- stannite Cu2CdSnS4 [I-42m]: HSE06 with spin–orbit coupling intrinsic σ/τ along the a axis at 600 K 0.00012 ×10¹⁸ per Ω m s, intrinsic σ/τ along the a axis at 900 K 0.0078 ×10¹⁸ per Ω m s, intrinsic c-axis conductivity per unit relaxation time (σc/τ) at T = 600 K 0.00014 ×10¹⁸ per Ω m s, intrinsic c-axis conductivity per unit relaxation time (σc/τ) at T = 900 K 0.0087 ×10¹⁸ per Ω m s
- Co3MnS4 [P-43m]: r2SCAN+U and HSE06 high-frequency dielectric constant 5.69, ionic dielectric constant 2.02, optical index n 2.39, linear birefringence 0.000, normal-incidence reflectivity from ε∞ 0.168, clamped-ion polarisability 24.6 Å³ per formula unit
- La3Si2O8Cl [C2/c]: r2SCAN La phonon band center 130 cm-1, Si phonon band center 595 cm-1, O phonon band center 456 cm-1, Cl phonon band center 149 cm-1
- ZnTiSb2O6 [P1]: r2SCAN refractive index for light polarized at θ = 36° from z and φ = −9° from x 2.150, refractive index for light polarized at θ = 83° from z and φ = 90° from x 2.245, refractive index for light polarized at θ = 55° from z and φ = −175° from x 2.304
- CaMg3O4 [Pmmm], mobile electrons: HSE06 with spin–orbit coupling thermoelectric power (TEP) at 900 K with doping of 1e+18 per cubic centimetre -503 μV/K, thermoelectric power (TEP) at 900 K with doping of 1e+19 per cubic centimetre -307 μV/K, thermoelectric power (TEP) at 900 K with doping of 1e+20 per cubic centimetre -132 μV/K
- CaLaAsTe [R3m], 600 K: r2SCAN+rVV10 phononic part of the thermal conductivity 2.6 W m-1 K-1, isotope-pure lattice thermal conductivity (LTC) 2.6 W m-1 K-1, phonon thermal conductivity for a grain size of 100 nm 2.1 W m-1 K-1, lattice thermal diffusivity αL 2.0 mm²/s, CV 1.33 MJ/(m³ K), heat-capacity-weighted mean anharmonic linewidth relative to frequency (%) 2.1
- Ti2ReB2 [P4/mbm]: HSE06 with spin–orbit coupling intrinsic σ/τ along the a axis at 300 K 220 ×10¹⁸ per Ω m s, intrinsic σ/τ along the a axis at 600 K 220 ×10¹⁸ per Ω m s, intrinsic σ/τ along the a axis at 900 K 220 ×10¹⁸ per Ω m s, intrinsic c-axis conductivity per unit relaxation time (σc/τ) at T = 300 K 620 ×10¹⁸ per Ω m s, intrinsic c-axis conductivity per unit relaxation time (σc/τ) at T = 600 K 620 ×10¹⁸ per Ω m s, intrinsic c-axis conductivity per unit relaxation time (σc/τ) at T = 900 K 620 ×10¹⁸ per Ω m s
- ZnGaPS [R3m]: r2SCAN volume 20 Å3/atom
- Ba2Ca2BiSbO [I4mm], p-type conduction: r2SCAN with spin–orbit coupling (remark: The undoped crystal's own electrons and holes change the coefficient by 10 μV/K or more up to 10¹⁹ per cm³ at 600 K and up to 10¹⁹ at 900 K, and the second set's often at heavier doping and lower temperature too. Those values hang on the gap, and on giving electrons and holes the same relaxation time. r2SCAN usually makes a gap too narrow. HSE06 gives these bands a gap of 0.39 eV) thermoelectric power (TEP) at 600 K with doping of 1e+18 per cubic centimetre 125 μV/K, thermoelectric power (TEP) at 600 K with doping of 1e+19 per cubic centimetre 244 μV/K, thermoelectric power (TEP) at 600 K with doping of 1e+20 per cubic centimetre 93 μV/K
- chalcopyrite MgSiN2 [I-42d]: r2SCAN high-frequency dielectric constant 4.16, ionic dielectric constant 4.34, optical index n 2.04, linear birefringence 0.065, normal-incidence reflectivity from ε∞ 0.117, clamped-ion polarisability 5.17 Å³ per formula unit
- Cd3BeTe4 [I-42m]: r2SCAN+rVV10 phonon free energy at 50 K 25 meV/atom, phonon free energy at 100 K 18 meV/atom, phonon free energy at 200 K -10 meV/atom, phonon free energy at 298 K -48 meV/atom, phonon free energy at 600 K -209 meV/atom, phonon free energy at 1000 K -482 meV/atom
- BaZn(CO3)F2 [P63/m], mobile electrons: r2SCAN with spin–orbit coupling thermoelectric power (TEP) at 300 K with doping of 1e+18 per cubic centimetre -413 μV/K, thermoelectric power (TEP) at 300 K with doping of 1e+19 per cubic centimetre -221 μV/K, thermoelectric power (TEP) at 300 K with doping of 1e+20 per cubic centimetre -74 μV/K, thermoelectric power (TEP) at 300 K with doping of 1e+21 per cubic centimetre -30 μV/K